Computed values

Task: estimate the r2SCAN + spin-orbit coupling result for p-type carriers in grossite Al4CaO7 (remark: The holes are so heavy that they may hop rather than move in bands, which the calculation assumes).
Answer: thermoelectric power at 600 K and a carrier density of 1e+18 cm⁻³ 811 uV/K, thermoelectric power at 600 K and a carrier density of 1e+19 cm⁻³ 613 uV/K, thermoelectric power at 600 K and a carrier density of 1e+20 cm⁻³ 414 uV/K and thermoelectric power at 600 K and a carrier density of 1e+21 cm⁻³ 215 uV/K

Task: estimate the HSE06 + spin-orbit coupling result for p-type carriers in CdSiN2 (Pna2_1, #33).
Answer: thermoelectric power at 600 K and a carrier density of 1e+18 cm⁻³ 697 uV/K, thermoelectric power at 600 K and a carrier density of 1e+19 cm⁻³ 499 uV/K, thermoelectric power at 600 K and a carrier density of 1e+20 cm⁻³ 304 uV/K and thermoelectric power at 600 K and a carrier density of 1e+21 cm⁻³ 132 uV/K